Calculated properties

Rb2ThAu2Te4 in C2/m by MACE-MPA-0+D3(BJ) (machine-learned potential) → volume 34.2 Å³ per atom
γ-H4NBr in P4/nmm, -0.75% uniaxial deformation along [100] by mTASK → theoretical smallest direct gap 8.325 eV
TiSiC2 in Cm by WC → theoretical band gap 0.98 eV
SrAgO2 in P4/mmm, +0.8% uniaxial strain along [001] by DFT-PBEsol (remark: without LO-TO splitting) → highest zone-center phonon frequency 566 cm⁻¹
Cu3PS4 in Pmn21, -1.5% biaxial strain in the (010) plane by r2SCAN+D3(BJ) → static dielectric constant 9.8
TaW2MoAs4 in Amm2 by PET-MAD-S 1.6 (machine-learned potential) → shear modulus (Hill average) 106.3 GPa, Young's modulus (Hill average) 268.0 GPa, Poisson's ratio (Hill average) 0.260, longitudinal speed of sound in a polycrystal 5.250 km/s, transverse speed of sound in a polycrystal 2.989 km/s, elastic Debye temperature 388.8 K
Hf2WAu in P4/mmm by vdW-DF3-opt2 → density of states within about 0.2 eV of the Fermi level 0.760 states/eV per atom, mean Fermi velocity 4.349 10⁵ m/s, shear modulus (Hill average) 57.00 GPa, Young's modulus (Hill average) 153.6 GPa, elastic constant C11 243.8 GPa, elastic constant C12 147.0 GPa
MgV2Ga4 in I4/mmm by PET-OMAD-S (machine-learned potential) (remark: without LO-TO splitting) → highest zone-center phonon frequency 290 cm⁻¹
In2Al3As3Sb2 in Imm2 by AM05 → formation energy -0.19 eV per atom
Ba2SrHf3O9 in P-3m1 by MACE-MPA-0 (machine-learned potential) → formation energy -3.52 eV per atom
CsRbHCl in R3m, +0.8% equibiaxial strain in (0001) by DFT-HSE06 (remark: without LO-TO splitting) → highest zone-center phonon frequency 535 cm⁻¹
Ba3Sr3P3ICl2 in Cm by DFT-PBEsol (remark: doubtful) → mean electron effective mass 0.46 electron masses
Hg3Zn4Se7 in I-4m2 by Stillinger-Weber (force field) → elastic constant C44 24.17 GPa, Poisson's ratio (Hill average) 0.328, longitudinal speed of sound in a polycrystal 3.644 km/s, transverse speed of sound in a polycrystal 1.842 km/s, elastic Debye temperature 210.4 K
GaAlB2N4 in Amm2, -2.25% biaxial strain in the (001) plane, other dimensions held by DFT-HSE06 → theoretical smallest direct gap 4.646 eV, energy relative to the unstrained cell 17.62 meV/atom, mean in-plane stress, positive in tension -15.67 GPa
MgCd2S3 in I-4m2, +0.5% uniaxial strain along [001] by DFT-PBEsol → theoretical band gap 1.63 eV
Fe4Pt5 in I4/mmm by DFT-r2SCAN → lowest optical phonon at the zone centre (negative if imaginary) 47.53 cm⁻¹